DFT results

1. SiS2 (C2): DFT (r2SCAN) calculated direct band gap 2.39 eV
2. strontium oxyorthosilicate (I4/mcm): hybrid DFT (HSE06) calculated direct band gap 5.59 eV
3. Cu2SO4 (Fddd): hybrid DFT (HSE06) calculated direct band gap 3.07 eV
4. marshite (copper monoiodide): hybrid DFT (HSE06) calculated direct band gap 2.67 eV [measured: band gap 3.06 eV (sphalerite, 298 K)]